DFT results

[HSE12] Pd5Au6 in C2/m, Cd substituting for Pd (next to 6 Au and 6 Pd), 1 in 15: electronic DOS in a window of about ±0.4 eV centered on the Fermi energy = 0.278 states/eV per atom
[LDA] Ga6Cu6Zr in C2/m: electronic DOS in a window of about ±0.4 eV centered on the Fermi energy = 0.261 states/eV per atom
[LDA] Hf2GeSb in R3m: electronic DOS in a window of about ±0.4 eV centered on the Fermi energy = 0.524 states/eV per atom
[GGA-PBEsol] B2 RuV in Pm-3m, Pd replacing vanadium, 25% Pd: electronic DOS in a window of about ±0.4 eV centered on the Fermi energy = 0.949 states/eV per atom
[r²SCAN] Au2Ti in P4/nmm: electronic DOS in a window of about ±0.4 eV centered on the Fermi energy = 0.449 states/eV per atom
[r²SCAN-L] Cu7GaPt8 in P2/m, far pair: electronic DOS in a window of about ±0.4 eV centered on the Fermi energy = 0.488 states/eV per atom
[GGA-PBEsol] Sc6PtS2 in P-62m: electronic DOS in a window of about ±0.4 eV centered on the Fermi energy = 1.061 states/eV per atom, polycrystalline shear modulus in the Voigt-Reuss-Hill approximation = 40.62 GPa, isotropic Young's modulus in the Voigt–Reuss–Hill (VRH) scheme = 106.2 GPa, elastic constant C11 = 137.0 GPa, elastic constant C12 = 82.69 GPa, elastic constant C13 = 66.24 GPa
[r²SCAN+D3(BJ)] Pt5SSe5Te4 in P3m1, P replacing Se (site 2 of 5), 1 in 15: electronic DOS in a window of about ±0.4 eV centered on the Fermi energy = 0.273 states/eV per atom
[GGA-PBEsol] Nb3Ta13 in Amm2: electronic DOS in a window of about ±0.4 eV centered on the Fermi energy = 1.294 states/eV per atom
[r²SCAN] Ga5ZnCu9Y3 in C2/c, far pair: electronic DOS in a window of about ±0.4 eV centered on the Fermi energy = 0.444 states/eV per atom, defect pairing energy (negative when pairing is favourable) = -0.005 eV
[r²SCAN] V2MnOs in P4/mmm: electronic DOS in a window of about ±0.4 eV centered on the Fermi energy = 0.845 states/eV per atom
[r²SCAN+SOC] beta′-Mg9Si5, As replacing Si (site 1 of 3), 1 in 10: electronic DOS in a window of about ±0.4 eV centered on the Fermi energy = 0.209 states/eV per atom
[HSE06] Mg3YPd4 in P4/mmm: electronic DOS in a window of about ±0.4 eV centered on the Fermi energy = 0.305 states/eV per atom
[LDA] Co3Zn2Ge2 in R-3m, Pd substituting for Co (11-fold site), 1 in 12: electronic DOS in a window of about ±0.4 eV centered on the Fermi energy = 0.654 states/eV per atom
[GGA-PBEsol] IrWNb6 in Amm2, neutral interstitial H atom, 32-atom cell: electronic DOS in a window of about ±0.4 eV centered on the Fermi energy = 0.632 states/eV per atom
[HSE06] CuPt7 in Fm-3m, Al replacing Cu, 1 in 4: electronic DOS in a window of about ±0.4 eV centered on the Fermi energy = 0.827 states/eV per atom
[optB88-vdW] A15 IrNb3: electronic DOS in a window of about ±0.4 eV centered on the Fermi energy = 0.785 states/eV per atom
[HSE06] Pt9Ti2Zr in P4/mmm, neutral Pt monovacancy (site 3 of 4), 24-atom cell (remark: doubtful: the average over energy may be far from the value at the Fermi level itself, and can even change the other way): electronic DOS in a window of about ±0.4 eV centered on the Fermi energy = 0.336 states/eV per atom
[r²SCAN] Fe3MoHf2 in R-3m (remark: not the ground state): electronic DOS in a window of about ±0.4 eV centered on the Fermi energy = 0.677 states/eV per atom, spin polarization near the Fermi level = 19.90 %, maximum atom-resolved spin moment = 2.413 μ_B
[HSE06] Cs2TaBr2I4 in C2/m, Rb substituting for Cs, 1 in 8: electronic DOS in a window of about ±0.4 eV centered on the Fermi energy = 0.340 states/eV per atom
[LDA] Sr2Zn3Ga5 in P-4m2, neutral Zn vacancy (4-fold site), 30-atom cell: electronic DOS in a window of about ±0.4 eV centered on the Fermi energy = 0.343 states/eV per atom
[r²SCAN] Ir4Y2GeSi3 in P-4m2, neutral interstitial Si, 30-atom cell: electronic DOS in a window of about ±0.4 eV centered on the Fermi energy = 0.364 states/eV per atom
[LDA] TiCuB in Cmcm: electronic DOS in a window of about ±0.4 eV centered on the Fermi energy = 0.327 states/eV per atom
[GGA-PBEsol] IrCs2FCl5 in I4mm, neutral Cl monovacancy (site 1 of 2), 36-atom cell: electronic DOS in a window of about ±0.4 eV centered on the Fermi energy = 0.677 states/eV per atom, spin polarization near the Fermi level = -28.51 %, net magnetic moment of the simulation cell (spin only) = 2.98 μ_B, maximum atom-resolved spin moment = 0.434 μ_B